## aqueous oxidation of the Si-Si bond of SiH2(OH)-Si(SiH3)2GeH3 (a cluster model of SiGe) by peracetic acid, 3 further explicit waters, etchant at 1 mol/L, multistep oxidation
r2SCAN-D4/SMD//B3LYP-D4 results
remark: this method missed its lab check; the change with temperature is unreliable
log10 of the Eyring rate per bond in s⁻¹ (80 °C, 1 mol/L of etchant): 0.4

## β-Si3N4(0001) with 6.0 NH2 and 6.0 NH per nm², etch step (*N)2(*NH)Si(OH) + HF(g) → (*N)2SiF(OH)···*NH2 (HF adding across the Si-N back bond (to *NH)), 1.50 nm² cell
r2SCAN+rVV10 results
length of the new Si-F bond in the product: 1.77 Å
length of the new N-H bond in the product: 1.04 Å

## AlN (space group P6$_{3}$mc), wurtzite structure, in biaxial tension in (10-10), equal strains in the plane, free along its normal
r2SCAN results
strain normal to the plane (at 12% biaxial strain): -5.8 %
strain normal to the plane (at 14% biaxial strain): -6.6 %
strain normal to the plane (at 16% biaxial strain): -7.7 %
strain normal to the plane (at 18% biaxial strain): -9.0 %
strain normal to the plane (at 20% biaxial strain): -12.0 %

## CuI (110) surface, reaction Cu(TMEDA)* + I* → Cu vacancy + CuI(TMEDA)(g) (TMEDA = tetramethylethylenediamine) at a top Cu atom (originally bonded to 3 I), 1.52 nm² cell
HSE06-D3(BJ)//r2SCAN+rVV10 results
remark: not checked against measurements; includes a rearrangement of the surface; the vacancy's form may be peculiar to r2SCAN+rVV10
desorption energy of the etch product: 3.46 eV

## pseudomorphic Ag film on Re(0001), 1 monolayer
r2SCAN+rVV10 results
work function: 4.80 eV
shortest distance from the first layer to substrate Re: 2.94 Å
Bader charge per atom of the first layer: -0.07 e
magnitude of the top layer's Hirshfeld spin moment per atom: 0.00 μB
top layer's d-band centre relative to the Fermi level: -4.51 eV

## gas-phase reaction Te(NMe2)2 → TeH(NMe2) + MeN=CH2
transition-state theory on r2SCAN-D4//PBE0-D3(BJ) results
remark: not checked against measurements
log10 of the high-pressure rate constant in s⁻¹ (200 °C): -3.5
log10 of the high-pressure rate constant in s⁻¹ (300 °C): -0.4
log10 of the high-pressure rate constant in s⁻¹ (400 °C): 1.7

## bare ($\bar{1}$11) surface of monoclinic HfO$_{2}$, reaction Hf(CF3COO)* + CF3COOH(g) → Hf(CF3COO)2* + H* (on O) at a top Hf atom (originally bonded to 6 O), 1.31 nm² cell
RPBE//r2SCAN+rVV10 results
remark: not checked against measurements; a state may be metastable
reaction energy of the ligand's uptake: -0.46 eV

## BaPt (space group P6$_{3}$/mmc), r2SCAN structure
PBEsol + Boltzmann transport with a constant mean free path results
remark: not checked against measurements
transverse orbital magnetoresistance Δρ/ρ (averaged over three axes, with field times mean free path at 100 T nm): 4.6 %
transverse orbital magnetoresistance Δρ/ρ (averaged over three axes, with field times mean free path at 1000 T nm): 100 %
longitudinal orbital magnetoresistance Δρ/ρ (averaged over three axes, with field times mean free path at 100 T nm): 2.3 %
longitudinal orbital magnetoresistance Δρ/ρ (averaged over three axes, with field times mean free path at 1000 T nm): 33 %

## fluorine substituting for oxygen in amorphous InGaZnO$_{4}$ with a low density of 5.24 g/cm³, charge +1, as a fluoride ion, with F bonded to In at 2.13 Å, In at 2.17 Å
r2SCAN results
remark: a learned potential made the glass
highest harmonic wavenumber of the defect's atoms, with the host held: 409 cm-1
Bader charge of that F: -0.81 e

## Cu (111), bare, reaction [C4H9S]* + Ru(dmbd)(CO)3 → [C4H9S]Ru(dmbd)(CO)2* + CO (Ru(dmbd)(CO)3 = tricarbonyl(2,3-dimethylbutadiene)ruthenium) at a full inhibitor layer of butanethiol (bound by BuSH → C4H9S* + ½ H2; 6.1 per nm²), less one molecule per cell,, 1.48 nm² cell
rev-vdW-DF2//r2SCAN+rVV10 results
remark: not checked against measurements; a higher saddle may lie on the way; a spectator ligand has slipped on or left its metal
transition-state energy (relative to the separated reactants): 3.10 eV
activation barrier (from the adsorbed state): 3.62 eV

## monoclinic ZrO$_{2}$ (space group P2$_{1}$/c), O interstitial, in its lowest form at each charge
r2SCAN results
remark: not checked against measurements
relaxation volume (charge -2, Fermi level at the valence band top): 3.6 Å³
relaxation volume (charge -2, Fermi level at the conduction band bottom): 3.3 Å³
slope of the formation energy with tensile biaxial strain in the (001) plane (charge -2, Fermi level at the valence band top): 23 meV/%
slope of the formation energy with tensile strain under uniaxial stress along [100] (charge -2, Fermi level at the valence band top): -13 meV/%

## Ni$_{2}$Si (space group Pnma), Si-on-Ni antisite, the 4c Ni site whose nearest neighbor is Si at 2.32 Å
PBEsol + defect scattering theory results
remark: not checked against measurements
residual resistivity in the dilute limit (averaged over directions): 22.3 μΩ cm per at.%

## wurtzite GaN (space group P63mc), Rh on Ga's site
DD-RSH-CAM results
remark: less sure for a partly filled d or f shell
transition level above valence band (+2/+1): 1.14 eV
transition level below conduction band (+2/+1): 2.49 eV
transition level above valence band (+1/0): 1.64 eV
transition level below conduction band (+1/0): 2.00 eV
transition level above valence band (0/-1): 2.19 eV
transition level below conduction band (0/-1): 1.45 eV

## HfO2 (space group Pca21), F on O's site, charge 0, spin 1/2, on the O site with 3 Hf at a mean 2.10 Å, about C1 symmetry, nucleus: Hf with 7 O at 2.03 to 2.27 Å, 5.77 Å from the atom with the most spin
PBEsol on HSE06 geometries results
remark: this charge is never the stable one; the electron may be partly the host's own
net spin on the atom (in its Voronoi cell): 0.004 electrons

## perovskite CaTiO$_{3}$ with 1 V_Ti + 2 V_O per 8 f.u., lowest arrangement found, stress-free, space group P1, pseudocubic axes a ≤ b ≤ c, single domain at 0 K and fixed strain
PBEsol results
remark: the same calculation in r2SCAN+rVV10 missed its lab check; the cell is polar, so this may be a frozen ferroelectric's response; r2SCAN+rVV10 overestimates undoped CaTiO3's permittivity
permittivity between fields of ±1 MV/cm (along c): 75.6
polarization induced by 1 MV/cm (along c, in the stiffer sense): 6.03 μC/cm²
energy density stored at 1 MV/cm (along c, in the stiffer sense): 2.80 J/cm³
polarization induced by 1 MV/cm (along c, in the softer sense): 7.19 μC/cm²
energy density stored at 1 MV/cm (along c, in the softer sense): 3.29 J/cm³

## amorphous Ga-Zn-O with Ga:Zn = 1:2, Zn atom (neighbours O at 1.93, 2.00 and 2.01 Å; H at 1.65 Å; nearest metal Zn at 2.66 Å; 1.65 Å from the defect) at an O vacancy holding one H (charge -1; as H on metal; the missing O was bonded to 2 Ga and 1 Zn; nearest metals Ga at 1.6 Å, Ga at 1.7 Å, Zn at 2.1 Å, Zn at 2.6 Å and Zn at 3.5 Å)
r2SCAN results
remark: not checked against measurements; a learned potential made the glass; metals trap two of the electrons, and in HSE06 such forms are almost never as stable as charge +1; without the cell's charged background, about 0.2 eV higher per unit of positive charge; with the core hole its sign may differ
initial-state Zn 1s binding-energy shift (relative to its element's mean in the defect-free film): 0.11 eV
initial-state Zn 1s binding-energy shift (relative to the same atom without the defect): 0.06 eV

## Mo(110) with 8.0 O/nm² on the terrace, etch step *MoO + *O → MoO2(g) (the Mo is an adatom, and takes O from the terrace), 1.12 nm² cell
r2SCAN+rVV10 results
remark: not checked against measurements; the open-shell product is less sure
desorption energy of the gaseous product: 4.80 eV
desorption energy of the gaseous product (from its lowest adsorbed form found): 5.33 eV

## missing oxygen atom in amorphous In-Ga-Zn oxide with In, Ga and Zn in the atomic ratio 1:4:1, 174-atom sample no. 4
r2SCAN + transition-state theory results
remark: a learned potential made the glass; not checked against measurements
log10 of the defect's diffusivity in cm²/s (at 100 °C, Fermi level at the conduction band minimum, with trapping at charge 0): -13.2
log10 of the defect's diffusivity in cm²/s (at 200 °C, Fermi level at the conduction band minimum, with trapping at charge 0): -10.7
log10 of the defect's diffusivity in cm²/s (at 300 °C, Fermi level at the conduction band minimum, with trapping at charge 0): -9.1
log10 of the defect's diffusivity in cm²/s (at 400 °C, Fermi level at the conduction band minimum, with trapping at charge 0): -8.0

## NiSi (space group Pnma), Cr on Ni's site
RPBE results
remark: it's magnetic in only some functionals
local magnetic moment of the Cr defect atom along the cell's: 1.14 μB

## CsCl-type IrAl(110) under a thin melt-quenched TiN layer, layer of 43 atoms per nm², mean of 2 samples, 101 Å² surface cell
r2SCAN + Boltzmann transport results
remark: this method missed its lab check on pure metals; a learned potential made the layer; so thin a layer can crystallize, which makes the result depend on the cell; a wider cell would probably scatter more
diffuseness 1 - p of electron scattering (share of drift momentum lost, 0 if specular): 0.403
added resistivity times thickness per surface of a thick film (averaged over current directions): 17.51 μΩ cm nm
added resistivity times thickness per surface of a thick film (current along [001]): 7.80 μΩ cm nm
added resistivity times thickness per surface of a thick film (current along [1-10]): 26.91 μΩ cm nm

## the transition state of the gas-phase protolysis SiH2Cl2 + (CH3)2NNH2 → SiHCl2NHN(CH3)2 + H2, singlet path
ωB97X-D3(BJ) results
Si-H distance (breaking bond): 1.77 Å
Si-H Mayer bond order (breaking bond): 0.52
H-N distance (breaking bond): 1.25 Å
H-N Mayer bond order (breaking bond): 0.41
Si-N distance (forming bond): 1.84 Å
Si-N Mayer bond order (forming bond): 0.82

## initially clean Pt(111) after adsorption of 7.5 Cl atoms per nm², 0.80 nm² cell
r2SCAN+rVV10 results
remark: r2SCAN+rVV10's magnetism here may be an artefact
number of broken back bonds in the cell: 0.0

## gaseous WSCl, name: chlorosulfidotungsten
ωB97M-V without VV10//ωB97X-D3(BJ) results
remark: not checked against measurements
mean static electronic polarizability: 11.9 Å³

## thermal ALD cycle RhH(PF3)4 / purge / (CH3)2NNH2 / purge for Rh on Rh(111), doses: 10 Pa for 2 s then 100 Pa for 10 s, with 5 s purges
a mean-field microkinetic model on rev-vdW-DF2 (worse than guessing on published processes) results
remark: this model missed its lab check; no growth of Rh, with solid Rh2P favoured; that may be false, as this functional puts deposition too far uphill; the precursor alone deposits more if its residues can form a compound; not yet steady
net Rh growth per cycle (300 °C): 0.020 atoms/nm²

## an extra O atom in amorphous Ta2N, mean over cells, without zero-point energy
r2SCAN results
remark: not checked against measurements; the glass itself settled at a site, which makes this unsure; a most stable site has a host atom moved to another place, and a lower one may have been missed; a learned potential made the glass
solution energy at the most stable site (per atom, from triplet O2 gas): -4.24 eV

## AgCuO$_{2}$ (space group C2/m), r2SCAN structure, axes b < c < a
r2SCAN+SOC + Boltzmann transport with a constant relaxation time results
remark: the same calculation in r2SCAN missed its lab check on Hall coefficients for a constant mean free path; its Fermi surface is small, so slight doping could change this greatly; it has a gap, or nearly one, in some functional, so may be no metal; the lattice has imaginary phonons at 295 K in one or more functionals; so anisotropic that a polycrystal's value can lie far from the mean
ordinary weak-field Hall coefficient at 295 K (negative if electron-like) (averaged over directions): -30.6 ×10⁻¹⁰ m³/C

## gaseous Nb(NtBu)F⁻, quartet, anion of: (tert-butylimido)fluoroniobium
B2GP-PLYP-D3(BJ)//ωB97X-D3(BJ) results
remark: the doublet is spin-contaminated, so the true gap may differ much; a ground state's spin is unsure
electronic energy of the doublet relative to the quartet: 0.11 eV

## cleavage of iodine from surface-bound SiH$_{2}$I, with SiH$_{2}$ and I both staying adsorbed, on C54-TiSi$_{2}$(111) terminated by silicon
rev-vdW-DF2 results
remark: not checked against measurements
reaction energy (each species adsorbed separately): -0.17 eV

## H$_{2}$O$_{2}$ adsorbed on 4H-SiC(0001) with monolayer OH termination of the top Si atoms, coverage 1.02 per nm², intact
r2SCAN+rVV10 results
remark: an idealized termination
net Bader charge on the adsorbate: 0.00 e
vacuum level shift on adsorption: 0.68 eV

## dissociation of adsorbed cyclo[C(CHCH)CHCHCHCH] into cyclo[C(CHC)CHCHCHCH]* and H* on Co(0001)
r2SCAN+rVV10//rev-vdW-DF2 results
remark: not checked against measurements; its magnetic state may differ from rev-vdW-DF2's
reaction energy (each species adsorbed separately): 0.07 eV

## the reaction Al(CH3)(Cp)* → Al(CH3)* + (Cp)* on Al/Co-terminated CoAl(110)
rev-vdW-DF2 results
remark: this method puts whole depositions too far uphill
reaction energy (each species adsorbed separately): 0.12 eV

## amorphous In-Ga oxide (In:Ga = 3:1), O atom (bonded to 2 In and 1 Ga; 3.35 Å from the defect) at interstitial H (charge -1; as a hydroxyl; nearest metals Ga at 2.4 Å, Ga at 2.5 Å, In at 2.7 Å, Ga at 2.8 Å and In at 3.0 Å)
r2SCAN results
remark: not checked against measurements; a learned potential made the glass; it may ionize in a larger cell; metals trap two of the electrons, and in HSE06 such forms are almost never as stable as charge +1; includes a lasting rearrangement of the glass; without the cell's charged background, about 0.2 eV higher per unit of positive charge; with the core hole its sign may differ
initial-state O 1s binding-energy shift (relative to its element's mean in the defect-free film): -0.12 eV
initial-state O 1s binding-energy shift (relative to the same atom without the defect): -0.53 eV